Computed values

crystal  space group  theory  remark  excess enthalpy over a mechanical mixture of I-42m MnAgIn₂Se₄ and I-42m MnAgIn₂S₄ [meV per atom]
MnAgIn₂Se₃S  Cm  DFT (r2SCAN)  doubtful: it includes the strain energy of another functional's geometry  0.847